Calculated properties

calcite-type iron borate, -2% strain applied along the [0001] axis / r2SCAN+rVV10 / magnetic moment per atom 0.00 μB per atom